DFT results

HISS gives a Hf<sub>4</sub>NO(001) slab in P2<sub>1</sub>/c, monoclinic (film thickness 14.0 Å) a work function of 3.87 eV.
DFT-PBEsol gives ScAlInGaO6 in R3 a G<sub>Hill</sub> of 89.72 GPa, a Hill Young's modulus E<sub>H</sub> of 233.9 GPa, a C11 of 345.3 GPa, a C12 of 160.7 GPa, a C13 of 121.2 GPa and a C33 of 302.6 GPa.
DFT-HSE06 predicts that a TiVC<sub>2</sub>(11-20) slab in P6<sub>3</sub>/mmc, hexagonal (film thickness 7.4 Å) (remark: doubtful: it includes the strain energy of another functional's geometry) has a specific surface energy of 2.97 J m-2.
DFT (LDA) predicts that a Ti<sub>2</sub>Se<sub>3</sub>(10-11) slab in R-3c, rhombohedral (film thickness 5.2 Å) (remark: doubtful: the gap is so narrow that the bands may be crossed or inverted) has a calculated bandgap of 0.11 eV.
M06-SX predicts that a substitutional molybdenum impurity at the silicon site (site 1 of 3) in barium disilicide (BaSi<sub>2</sub>) in Pnma, orthorhombic (1 of 16 replaced) (remark: doubtful) has a calculated widest band gap in the vicinity of the Fermi level of 0.561 eV, a calculated occupied-unoccupied gap of 0.561 eV and a net μ<sub>spin</sub> per cell of 2 μ_B. As measured, undoped BaSi2 (orthorhombic, BaSi2 type, Pnma) has a band gap of 1.3 eV (300 K, indirect; one of two listed values).
DFT-HSE06 predicts that PtAg<sub>2</sub> in P2/m, monoclinic (remark: doubtful: it includes the strain energy of another functional's geometry) has a ΔE<sub>f</sub> of -0.03 eV atom⁻¹.
rev-vdW-DF2 predicts that CaSn2P2 in R-3m (remark: doubtful) has an index of refraction at 589 nm of 4.769.
DFT-r2SCAN gives a substitutional sulfur impurity at the oxygen site in LaNbPO in P4/nmm, tetragonal (1 of 8 replaced) (remark: doubtful) an energy of substitution of 4.34 eV.
DFT-PBEsol predicts that VNi<sub>8</sub> in I4/mmm, tetragonal (remark: without LO-TO splitting) has a top zone-centre optical mode of 289 cm^-1.
DFT (LDA) predicts that a neutral Hg vacancy in K2HgSnSe4 in I-42m (32-atom cell, from the pure elements) (remark: doubtful: it includes the strain energy of another functional's geometry) has a defect formation energy of 2.88 eV.
PBEsol+SOC predicts that Ba2NiN2 in I4/mmm has a magnetization M of 0.39 Bohr magnetons per atom.
mBEEF gives a substitutional tantalum impurity at the hafnium site in vacancy-ordered double perovskite rubidium hafnium chloride in Fm-3m, cubic (1 of 4 replaced) a net μ<sub>spin</sub> per cell of 0.998 μ_B and a max. atomic spin moment m<sub>s</sub> of 0.785 μ_B.
DFT-HSE06 gives a Ga<sub>5</sub>AlN<sub>3</sub>As<sub>3</sub>(10-10) slab in P31m, trigonal (film thickness 5.3 Å) a calculated bandgap of 1.48 eV.
HISS gives a two-dimensional crystal of nickel diselenide (NiSe<sub>2</sub>) in P-3m1, trigonal (layer count 3) a calculated bandgap of 0.00 eV.
DFT-PBEsol gives a Ca<sub>2</sub>Cr<sub>3</sub>O<sub>8</sub>(110) slab in C2/m, monoclinic (film thickness 10.2 Å) a magnetization M of 0.46 Bohr magnetons per atom.
DFT (LDA) gives the (101) surface of Ta2Nb2Ru in I4/mmm (9.4 Å film) (remark: doubtful: it includes the strain energy of another functional's geometry) a specific surface energy of 3.08 J m-2.